Calculated properties

A vacancy of Ge next to interstitial H in diamond-cubic Ge (Fd-3m) (at the measured lattice, charge -2, spin 1/2, about Cs symmetry, nucleus: Ge with 4 Ge at 2.46 to 2.52 Å, 4.47 Å from the atom with the most spin, mean of 2 alike) was studied in PBEsol on HSE06 geometries (remark: probably depends on the cell's size; sensitive to the k-mesh; the isotropic part lacks core polarization), where its ⁷³Ge isotropic HF parameter a equals -4.87 MHz and its anisotropic ⁷³Ge hyperfine coupling constant b (A∥ = a + 2b) equals -0.77 MHz.